DFT results

an O vacancy near the interface of HfO2/SiO2 on Si0.75Ge0.25(001) strained to Si, 0.3 Å into the Si0.75Ge0.25 from interface 1, the upper (001) face of Si0.75Ge0.25 against SiO2, total charge 0, reaction: Si-Si + H2S → Si-SH + H-Si | HISS (remark: one path at one site in one model; an end point may not be fully relaxed; more than one step, with one saddle converged; not checked against measurements) | energy of the transition state relative to the neutral site alone and H2S in the gas: 1.37 eV